DFT results

DD-PBE0 on HSE06 geometries gives the complex formed by substitutional Hf on the Si site and substitutional Al on the Si site (Hf_Si–Al_Si) in beta-silicon nitride [P63/m] (charge 0, spin 1/2, about Cs symmetry, nucleus: Al with 4 N at 1.79 to 1.86 Å, part of the defect, 1.86 Å from the atom with the most spin) (remark: the isotropic part lacks core polarization) an isotropic ²⁷Al hyperfine coupling a of -20.4 MHz and an axial ²⁷Al hyperfine coupling b (A∥ = a + 2b) of 0.62 MHz.
PBEsol on HSE06 geometries predicts that the complex formed by substitutional Ga on the Al site and substitutional Ca on the Al site (Ga_Al–Ca_Al) in wurtzite aluminum nitride (charge +1, spin 1, about C1 symmetry, nucleus: Al with 4 N at 1.85 to 1.91 Å, 3.93 Å from the atom with the most spin) (remark: the isotropic part lacks core polarization) has an isotropic ²⁷Al hyperfine coupling a of -9.56 MHz and an axial ²⁷Al hyperfine coupling b (A∥ = a + 2b) of 0.21 MHz.
DD-PBE0 on HSE06 geometries predicts that substitutional Mo on the Al site (Mo_Al) in corundum (alumina) (charge +1, spin 1, about C1 symmetry, nucleus: Al with 6 O at 1.85 to 1.97 Å, 3.27 Å from the atom with the most spin) (remark: the isotropic part lacks core polarization) has an isotropic ²⁷Al hyperfine coupling a of 6.25 MHz and an axial ²⁷Al hyperfine coupling b (A∥ = a + 2b) of 0.80 MHz.
PBEsol on HSE06 geometries predicts that Al on Si's site next to F on O's site in HfSiO4 [I41/amd] (charge +1, spin 1/2, about C1 symmetry, nucleus: Al with 3 O at 1.68 to 1.79 Å and 1 F at 1.73 Å, part of the defect, 1.79 Å from the atom with the most spin) (remark: the isotropic part lacks core polarization) has an isotropic ²⁷Al hyperfine coupling a of -16.6 MHz and an axial ²⁷Al hyperfine coupling b (A∥ = a + 2b) of 0.76 MHz.